Simulation summary

r²SCAN predicts that monoclinic CrBiS<sub>2</sub> [C2/m] has a mean distance from the Bi site to its 2 nearest neighbours of 2.806 Å. r²SCAN predicts that monoclinic Be<sub>2</sub>Sn<sub>2</sub>P<sub>3</sub>Bi [C2] has a mean distance from the Bi site to its 2 nearest neighbours of 2.505 Å.